Simulation summary

MgAg2SiS4 [I-42m]
functional: DFT-PBEsol
single-crystal elastic constant C44: 23.85 GPa
largest normal-mode wavenumber at the simulation cell's Brillouin-zone center: 496.2 cm⁻¹
Poisson's ratio (Hill): 0.378
polycrystalline P-wave velocity: 4.859 km/s
speed of sound (shear waves, polycrystal): 2.151 km/s
θ_D from the mean sound velocity: 261.6 K